{"compound": "Hf3Ni3Sb4", "space_group": "I-43d", "method": "r²SCAN", "NN Ni–Sb separation [Å]": 2.52, "NN Hf–Ni separation [Å]": 2.77}
{"compound": "La2NiAu3Ga4", "space_group": "P-4m2", "method": "r²SCAN", "NN Au–Ga separation [Å]": 2.52, "NN Ni–Ga separation [Å]": 2.52, "NN La–Au separation [Å]": 3.34}
{"compound": "monoclinic C13H14ClNO2S2", "space_group": "P21", "method": "r2SCAN+rVV10", "NN C–Cl separation [Å]": 1.74}
{"compound": "tetragonal ZrZn11", "space_group": "I41/amd", "method": "r²SCAN", "nearest-neighbour spacing d(Zn–Zn) [Å]": 2.48, "NN Zr–Zn separation [Å]": 3.14}
{"compound": "tetragonal Ta5WMn4", "space_group": "P4/mmm", "method": "r²SCAN", "NN Ta–Mn separation [Å]": 2.65, "NN Ta–W separation [Å]": 2.76}
{"compound": "monoclinic LiInPu2Cl8", "space_group": "P2/m", "method": "r2SCAN+rVV10", "NN Li–Cl separation [Å]": 2.54, "NN Pu–Cl separation [Å]": 2.67, "NN In–Cl separation [Å]": 3.03}
{"compound": "rhombohedral Pt6Zn8Al", "space_group": "R-3", "method": "r²SCAN", "NN Pt–Zn separation [Å]": 2.52, "NN Pt–Al separation [Å]": 2.54}
{"compound": "hexagonal SrY2Ga6", "space_group": "P6/mmm", "method": "r²SCAN", "nearest-neighbour spacing d(Ga–Ga) [Å]": 2.39, "NN Y–Ga separation [Å]": 3.25, "NN Sr–Ga separation [Å]": 3.27}
{"compound": "orthorhombic LiUHfS4", "space_group": "Imma", "method": "r²SCAN", "NN Li–S separation [Å]": 2.45, "NN Hf–S separation [Å]": 2.55, "NN U–S separation [Å]": 2.75}
{"compound": "hexagonal Y6In2Ga", "space_group": "P-62m", "method": "r²SCAN", "NN Y–Ga separation [Å]": 2.95, "NN Y–In separation [Å]": 3.25}
{"compound": "tetragonal CsLaSe4", "space_group": "P4/nbm", "method": "r2SCAN+rVV10", "nearest-neighbour spacing d(Se–Se) [Å]": 2.39, "NN La–Se separation [Å]": 3.11, "NN Cs–Se separation [Å]": 3.70}
{"compound": "tetragonal Pd3AgZn12", "space_group": "P4/mmm", "method": "r²SCAN", "NN Pd–Zn separation [Å]": 2.69, "nearest-neighbour spacing d(Zn–Zn) [Å]": 2.69, "NN Ag–Zn separation [Å]": 2.71}
{"compound": "CeRu2SiC", "space_group": "Cmcm", "method": "r²SCAN", "NN Ru–C separation [Å]": 1.87, "NN Ru–Si separation [Å]": 2.49, "NN Ce–C separation [Å]": 2.71}
{"compound": "orthorhombic RbAuPuS3", "space_group": "Cmcm", "method": "r2SCAN+rVV10", "NN Au–S separation [Å]": 2.39, "NN Pu–S separation [Å]": 2.71, "NN Rb–S separation [Å]": 3.32}
{"compound": "tetragonal Rb3SeF7", "space_group": "P4/mbm", "method": "r²SCAN", "NN Se–F separation [Å]": 1.94, "NN Rb–F separation [Å]": 2.77}
{"compound": "orthorhombic Y2NiIr2", "space_group": "Immm", "method": "r²SCAN", "NN Ni–Ir separation [Å]": 2.53, "NN Y–Ir separation [Å]": 2.85}